Computed values

## LaZnAs (P3m1)
SevenNet-0 (machine-learned potential) results
lowest optical phonon frequency at Γ (imaginary shown as negative): 61.04 cm⁻¹

## HfMgPd₂ (P6₃/mmc)
PET-MAD-S 1.6 (machine-learned potential) results
lowest optical phonon frequency at Γ (imaginary shown as negative): 68.88 cm⁻¹

## CdF₂I₂Rb₂ (I4/mmm)
GGA-PBEsol results
lowest optical phonon frequency at Γ (imaginary shown as negative): 35.11 cm⁻¹
one-third of the trace of the high-frequency dielectric tensor: 3.414
n∞ (orientational average): 1.848
ne − no: 0.156

## CuBiO4 (I-4)
GGA-PBEsol results
lowest optical phonon frequency at Γ (imaginary shown as negative): 137.8 cm⁻¹